Simulation summary

| Compound | Space group | System | Theory | Result |
|---|---|---|---|---|
| IrTiO4 | - | (110) thin film, thickness ≈ 9 Å, indexed as {100} in the underlying tetragonal cell, S substituted for the outermost O | GGA-PBEsol | mean distance to the nearest neighbour 1.950 Å; height between the outermost atoms 10.47 Å; distance from a replaced site to the nearest atom of the rest of the film 2.194 Å |
| LaYAgAl | P4mm | (110) surface, 5.0 Å film | r²SCAN | mean distance to the nearest neighbour 2.980 Å; distance between the film's outermost nuclei 2.849 Å; shortest distance between two atoms 2.883 Å |